| Compound | Symmetry | Functional | Remark | Result |
|---|---|---|---|---|
| Ba2MnS3 | Pnma | r²SCAN+rVV10 and HSE06 | - | high-frequency dielectric constant ε_∞ 4.83; ε_ion 6.10; refr. index 2.20; linear birefringence 0.038; reflectance in the transparent region below the gap 0.140; α_el 21.6 Å³ per formula unit |
| RbMnH3 | P63/mmc | r2SCAN meta-GGA | has imaginary modes | maximum imaginary frequency in the phonon spectrum (given as negative) -30 1/cm; highest phonon frequency ω_max 1144 1/cm |